With r²SCAN, we obtain for Ca2Cu3ZnSi4 (P-4m2, no. 115) a quadrupole coupling size (Zn) of 5.50 MHz and a highest NQR line (Zn) of 1.65 MHz. With r²SCAN, we obtain for Bi2ZnTiO6 (Amm2, no. 38) a mean electron effective mass of 0.50 m_e. Calculations on Tl3CeSe3 (P2_1/m, no. 11) with r2SCAN+rVV10 yield a formation energy of -1.1 eV/atom. Calculations on KBrCl (C2/m, no. 12) with r2SCAN+rVV10 yield a mean electron effective mass of 1.70 m_e. Calculations on Ti3VRh12 (P4/mmm) with r²SCAN yield a nearest neighbours (Rh–Rh) of 2.65 Å, a nearest neighbours (V–Rh) of 2.65 Å and a nearest neighbours (Ti–Rh) of 2.68 Å. Calculations on AgFe2Mo3O12 (P-1, no. 2) with r2SCAN+U yield a mean electron effective mass of 19.00 m_e. With r2SCAN+U, we obtain for MnSb2O6Se (C2/c, no. 15) an electrons per atom (filled shells, O 2p) of 5.0, a band centre from the valence band top (filled shells, O 2p) of -3.72 eV, an electrons per atom (filled shells, Se 4p) of 2.1 and a band centre from the valence band top (filled shells, Se 4p) of -5.69 eV. With r2SCAN shifted to the HSE06 gap, we obtain for CsIn(HPO4)2 (P-1, no. 2) an onset of direct absorption at 1 per μm of 6.85 eV, a computed onset above band gap of 0.76 eV, an onset of direct absorption at 10 per μm of 7.64 eV, a direct absorption at 589 nm of 0.00 per μm and an efficiency of an ideal solar cell 0.5 μm thick by direct absorption of 0.0 %. Calculations on V2OF5 (C2) with HSE06 yield a computed least direct gap of 2.85 eV. With r2SCAN shifted to the HSE06 gap, we obtain for InGaN2 (I-42d, no. 122) a refractive index at long wavelengths of 2.47, an electronic permittivity of 6.09, a refractive index at 589 nm of 2.61, a birefringence at long wavelengths of 0.017, a birefringence at 589 nm of 0.043 and an onset of direct absorption at 1 per μm of 1.54 eV. Calculations on Ba5Si6 (Cmmm, no. 65) with r²SCAN yield a wavelength (dip in reflectance) of 690 nm and a reflectance (dip in reflectance) of 33 %. Calculations on Sc8Ni2Ag (C2/m) with r²SCAN yield a volume of 21 Å³/atom.